Computed values

Crystal & Symmetry & System & Method & Remark & Energy of substitution [eV] \\
\hline
CdGa2GeN4 & I-4 & Ag substituting for Cd, under +1.5% of biaxial strain in the (001) plane, 1 in 4 & DFT-LDA & doubtful: it includes the strain energy of another functional's geometry & 2.28 \\